First-principles data

α-MoO$_{3}$, iron-on-molybdenum substitution (FeMo), 6.25% Fe; EV93 (remark: doubtful: the cells may differ in a second way, such as a distortion that only some of them made, so their differences needn't come from the stated change); total spin moment m$_{s}$ of the cell 2 μB; maximum site-projected spin moment 1.494 μB
Li3LaAt6 in C2, neutral Li vacancy (site 2 of 3), 30-atom cell; r²SCAN+D4; total spin moment m$_{s}$ of the cell 0.996 μB; maximum site-projected spin moment 0.137 μB
LiF$_{2}$H in P6$_{3}$/mmc, neutral hydrogen self-interstitial ($\mathrm{H_{i}}$), 32-atom cell; PBEsol; total spin moment m$_{s}$ of the cell 1 μB
Mg$_{3}$Zn$_{5}$S$_{5}$Se$_{3}$ in Pm, arsenic-on-selenium substitution (AsSe) (site 3 of 3), 1 in 6; r2SCAN (remark: doubtful: the moment doesn't fit the electron count, so bands are partly filled on this k-mesh); total spin moment m$_{s}$ of the cell 0.778 μB; maximum site-projected spin moment 0.237 μB
wolframite-type MgMoO$_{4}$, germanium-on-oxygen substitution (GeO) (next to 1 Mg and 2 Mo), 1 in 16; optB88-vdW+U; total spin moment m$_{s}$ of the cell 0.002 μB; maximum site-projected spin moment 0.016 μB
orthorhombic CuGeO3 in Pmma, Ag substituting for Ge, 1 in 8; rev-vdW-DF2+U (remark: not the ground state); total spin moment m$_{s}$ of the cell 5 μB; maximum site-projected spin moment 0.688 μB
NiSeO4 in Cmcm, Te substituting for Se, 1 in 6; SCAN+rVV10; total spin moment m$_{s}$ of the cell 12 μB; maximum site-projected spin moment 1.708 μB
WSc₆O₁₂ in R3̄, Na dopant on a Sc site, doped with 16.7% sodium; SCAN; total spin moment m$_{s}$ of the cell 2 μB; maximum site-projected spin moment 0.622 μB
KMo$_{2}$O$_{2}$Cl$_{7}$ in C2/c, selenium-on-chlorine substitution (SeCl) (site 4 of 4), 1 in 14; PBEsol; total spin moment m$_{s}$ of the cell 3 μB; maximum site-projected spin moment 0.428 μB
NiIn$_{2}$GeO$_{6}$ in R3, neutral nickel-on-germanium antisite (NiGe), 40-atom cell; r²SCAN+rVV10; total spin moment m$_{s}$ of the cell 8 μB; maximum site-projected spin moment 1.681 μB
LiCa$_{2}$AgCl$_{6}$ in R3, neutral silver self-interstitial ($\mathrm{Ag_{i}}$), 30-atom cell; LDA (remark: doubtful); total spin moment m$_{s}$ of the cell 0.000 μB; maximum site-projected spin moment 0.000 μB
Ga3AlP3Sb in R3m, neutral Sb vacancy, 32-atom cell; vdW-DF2 (remark: doubtful: the moment doesn't fit the electron count, so bands are partly filled on this k-mesh); total spin moment m$_{s}$ of the cell 0.788 μB; maximum site-projected spin moment 0.086 μB
Mo$_{3}$VS$_{6}$Se$_{2}$ in P$\bar{6}$m2, bismuth-on-molybdenum substitution ($\mathrm{Bi_{Mo}}$) (site 2 of 2), 1 in 9; r²SCAN+rVV10 (remark: doubtful: the moment doesn't fit the electron count, so bands are partly filled on this k-mesh); total spin moment m$_{s}$ of the cell 3.098 μB; maximum site-projected spin moment 1.073 μB
Sc$_{3}$IrO$_{6}$ in R$\bar{3}$, neutral iridium vacancy (VIr) (site 1 of 2), 40-atom cell; LDA (remark: doubtful: the moment doesn't fit the electron count, so bands are partly filled on this k-mesh); total spin moment m$_{s}$ of the cell 0.686 μB; maximum site-projected spin moment 0.416 μB
MnBi2GeS6 in R3, Sb substituting for Bi (site 1 of 2), 1 in 6; BEEF-vdW (remark: not the ground state); total spin moment m$_{s}$ of the cell 15 μB; maximum site-projected spin moment 4.220 μB
Ca$_{3}$V$_{2}$O$_{8}$ in C2/m, tin-on-vanadium substitution ($\mathrm{Sn_{V}}$), 1 in 8; r²SCAN+D3(BJ); total spin moment m$_{s}$ of the cell 1 μB; maximum site-projected spin moment 0.762 μB